Computed values

Calculations on In₂AlGa₃P₄Sb₂ (No. 8) with rSCAN (remark: doubtful: it includes the strain energy of another functional's geometry) yield an energy of mixing from InGa2P2Sb and InAl2P2Sb in the Cm structure of 11.91 meV/atom.